First-principles data

binary-encounter-Bethe (BEB) theory on Hartree-Fock orbitals with an ωB97M-V threshold gives gaseous BHF2 (name: difluoroborane) (remark: not checked against measurements) a total electron impact ionisation cross-section at 200 eV of 3.37 Å², a total electron impact ionisation cross-section at 500 eV of 2.23 Å² and a total electron impact ionisation cross-section at 1000 eV of 1.42 Å². binary-encounter-Bethe (BEB) theory on Hartree-Fock orbitals with an ωB97M-V threshold gives gaseous GeF3(OH) (name: trifluoro(hydroxy)germane) (remark: not checked against measurements) a total electron impact ionisation cross-section at 200 eV of 6.07 Å², a total electron impact ionisation cross-section at 500 eV of 4.02 Å² and a total electron impact ionisation cross-section at 1000 eV of 2.56 Å². binary-encounter-Bethe (BEB) theory on Hartree-Fock orbitals with an ωB97M-V threshold gives gaseous BOF (name: fluorooxoboron) (remark: not checked against measurements) a total electron impact ionisation cross-section at 200 eV of 3.36 Å², a total electron impact ionisation cross-section at 500 eV of 2.17 Å² and a total electron impact ionisation cross-section at 1000 eV of 1.37 Å². binary-encounter-Bethe (BEB) theory on Hartree-Fock orbitals with an ωB97M-V threshold predicts that gaseous GeH4 (name: germane) (remark: not checked against measurements) has a total electron impact ionisation cross-section at 200 eV of 3.58 Å², a total electron impact ionisation cross-section at 500 eV of 1.96 Å² and a total electron impact ionisation cross-section at 1000 eV of 1.15 Å².